Computed values

Formula, Symmetry, Functional, Polycrystalline shear modulus in the Voigt-Reuss-Hill approximation [GPa], Young's modulus (Voigt–Reuss–Hill average) [GPa], Stiffness matrix element C11 [GPa], Stiffness matrix element C12 [GPa], Stiffness matrix element C13 [GPa], Stiffness matrix element C33 [GPa], measured
4H-metallic silver, P6₃/mmc, EAM (force field), 29.77, 81.54, 150.6, 92.61, 70.55, 168.3, "Ag (Fm-3m): shear modulus = 29 GPa (polycrystal, cast block, average over directions, torsion); Ag (fcc, Fm-3m): Young's modulus = 76 GPa (annealed)"